First-principles data

formula	space group	case	method	remark	nuclear quadrupole coupling constant for niobium-93 [MHz]
monoclinic HfO2	P21/c	Nb on Hf's site next to interstitial F, charge +1, spin 1/2, about C1 symmetry, nucleus: Nb with 7 O at 1.90 to 2.28 Å, part of the defect, 3.88 Å from the atom with the most spin	DD-PBE0 on HSE06 geometries	not checked against measurements	-74.7